Computed values

BaNbF7 (P21/m, monoclinic), valence-band holes; HSE06+SOC (remark: The holes are so heavy that they may hop rather than move in bands, which the calculation assumes); Seebeck coefficient α for a doping density of 1e+18/cm³ at 300 K: 752 μV K⁻¹; Seebeck coefficient α for a doping density of 1e+19/cm³ at 300 K: 554 μV K⁻¹; Seebeck coefficient α for a doping density of 1e+20/cm³ at 300 K: 358 μV K⁻¹; Seebeck coefficient α for a doping density of 1e+21/cm³ at 300 K: 178 μV K⁻¹
BaAs3 (C2/m, monoclinic), conduction electrons; r2SCAN+SOC (remark: The undoped crystal's own electrons and holes change the coefficient by 10 μV/K or more up to 10²⁰ per cm³ at 300 K, up to 10²⁰ at 600 K and up to 10²⁰ at 900 K, and the second set's often at heavier doping and lower temperature too. Those values, of which some even have their sign reversed, hang on the overlap, and on giving electrons and holes the same relaxation time. r2SCAN can close a real gap); Seebeck coefficient α for a doping density of 1e+18/cm³ at 300 K: 5 μV K⁻¹; Seebeck coefficient α for a doping density of 1e+19/cm³ at 300 K: 2 μV K⁻¹; Seebeck coefficient α for a doping density of 1e+20/cm³ at 300 K: -26 μV K⁻¹; Seebeck coefficient α for a doping density of 1e+21/cm³ at 300 K: -37 μV K⁻¹
rock-salt CsH, conduction electrons; HSE06+SOC; Seebeck coefficient α for a doping density of 1e+18/cm³ at 300 K: -512 μV K⁻¹; Seebeck coefficient α for a doping density of 1e+19/cm³ at 300 K: -316 μV K⁻¹; Seebeck coefficient α for a doping density of 1e+20/cm³ at 300 K: -138 μV K⁻¹; Seebeck coefficient α for a doping density of 1e+21/cm³ at 300 K: -36 μV K⁻¹
MgCdSe2 (R3m, rhombohedral), valence-band holes; HSE06+SOC; Seebeck coefficient α for a doping density of 1e+18/cm³ at 300 K: 467 μV K⁻¹; Seebeck coefficient α for a doping density of 1e+19/cm³ at 300 K: 277 μV K⁻¹; Seebeck coefficient α for a doping density of 1e+20/cm³ at 300 K: 132 μV K⁻¹; Seebeck coefficient α for a doping density of 1e+21/cm³ at 300 K: 44 μV K⁻¹
Ga5As2PS3 (Pmm2, orthorhombic), conduction electrons; r2SCAN+SOC; Seebeck coefficient α for a doping density of 1e+18/cm³ at 300 K: -317 μV K⁻¹; Seebeck coefficient α for a doping density of 1e+19/cm³ at 300 K: -158 μV K⁻¹; Seebeck coefficient α for a doping density of 1e+20/cm³ at 300 K: -58 μV K⁻¹
NaTmS2 (R-3m), holes; r2SCAN+SOC; Seebeck coefficient α for a doping density of 1e+18/cm³ at 300 K: 508 μV K⁻¹; Seebeck coefficient α for a doping density of 1e+19/cm³ at 300 K: 316 μV K⁻¹; Seebeck coefficient α for a doping density of 1e+20/cm³ at 300 K: 160 μV K⁻¹; Seebeck coefficient α for a doping density of 1e+21/cm³ at 300 K: 82 μV K⁻¹
ScTaO4 (Pnc2, orthorhombic), valence-band holes; HSE06+SOC; Seebeck coefficient α for a doping density of 1e+18/cm³ at 300 K: 749 μV K⁻¹; Seebeck coefficient α for a doping density of 1e+19/cm³ at 300 K: 551 μV K⁻¹; Seebeck coefficient α for a doping density of 1e+20/cm³ at 300 K: 356 μV K⁻¹; Seebeck coefficient α for a doping density of 1e+21/cm³ at 300 K: 176 μV K⁻¹
Sr2SiO4 (Fddd), electrons; HSE06+SOC; Seebeck coefficient α for a doping density of 1e+18/cm³ at 300 K: -385 μV K⁻¹; Seebeck coefficient α for a doping density of 1e+19/cm³ at 300 K: -196 μV K⁻¹; Seebeck coefficient α for a doping density of 1e+20/cm³ at 300 K: -60 μV K⁻¹
perovskite CaZrS3 (Pnma, orthorhombic), valence-band holes; r2SCAN+SOC; Seebeck coefficient α for a doping density of 1e+18/cm³ at 300 K: 424 μV K⁻¹; Seebeck coefficient α for a doping density of 1e+19/cm³ at 300 K: 236 μV K⁻¹; Seebeck coefficient α for a doping density of 1e+20/cm³ at 300 K: 103 μV K⁻¹; Seebeck coefficient α for a doping density of 1e+21/cm³ at 300 K: 60 μV K⁻¹
MgZr2O5 (Cmcm, orthorhombic), conduction electrons; HSE06+SOC; Seebeck coefficient α for a doping density of 1e+18/cm³ at 300 K: -587 μV K⁻¹; Seebeck coefficient α for a doping density of 1e+19/cm³ at 300 K: -390 μV K⁻¹; Seebeck coefficient α for a doping density of 1e+20/cm³ at 300 K: -200 μV K⁻¹; Seebeck coefficient α for a doping density of 1e+21/cm³ at 300 K: -62 μV K⁻¹
BaZrTeO6 (P-31c, trigonal), conduction electrons; HSE06+SOC; Seebeck coefficient α for a doping density of 1e+18/cm³ at 300 K: -486 μV K⁻¹; Seebeck coefficient α for a doping density of 1e+19/cm³ at 300 K: -292 μV K⁻¹; Seebeck coefficient α for a doping density of 1e+20/cm³ at 300 K: -130 μV K⁻¹; Seebeck coefficient α for a doping density of 1e+21/cm³ at 300 K: -34 μV K⁻¹
TlTmSe2 (R-3m, rhombohedral), conduction electrons; HSE; Seebeck coefficient α for a doping density of 1e+18/cm³ at 300 K: -588 μV K⁻¹; Seebeck coefficient α for a doping density of 1e+19/cm³ at 300 K: -390 μV K⁻¹; Seebeck coefficient α for a doping density of 1e+20/cm³ at 300 K: -196 μV K⁻¹; Seebeck coefficient α for a doping density of 1e+21/cm³ at 300 K: -52 μV K⁻¹
Ag2CdSiTe2Se2 (C2), electrons; HSE06+SOC; Seebeck coefficient α for a doping density of 1e+18/cm³ at 300 K: -236 μV K⁻¹; Seebeck coefficient α for a doping density of 1e+19/cm³ at 300 K: -84 μV K⁻¹; Seebeck coefficient α for a doping density of 1e+20/cm³ at 300 K: -27 μV K⁻¹
gamma-Sr2GeSe4, valence-band holes; r2SCAN+SOC; Seebeck coefficient α for a doping density of 1e+18/cm³ at 300 K: 593 μV K⁻¹; Seebeck coefficient α for a doping density of 1e+19/cm³ at 300 K: 398 μV K⁻¹; Seebeck coefficient α for a doping density of 1e+20/cm³ at 300 K: 221 μV K⁻¹; Seebeck coefficient α for a doping density of 1e+21/cm³ at 300 K: 76 μV K⁻¹
anti-CdCl2-type Cs2O (R-3m, rhombohedral), conduction electrons; HSE06+SOC; Seebeck coefficient α for a doping density of 1e+18/cm³ at 300 K: -369 μV K⁻¹; Seebeck coefficient α for a doping density of 1e+19/cm³ at 300 K: -182 μV K⁻¹; Seebeck coefficient α for a doping density of 1e+20/cm³ at 300 K: -54 μV K⁻¹
corundum-type In2O3 (R-3c), electrons; HSE06+SOC; Seebeck coefficient α for a doping density of 1e+18/cm³ at 300 K: -293 μV K⁻¹; Seebeck coefficient α for a doping density of 1e+19/cm³ at 300 K: -120 μV K⁻¹; Seebeck coefficient α for a doping density of 1e+20/cm³ at 300 K: -31 μV K⁻¹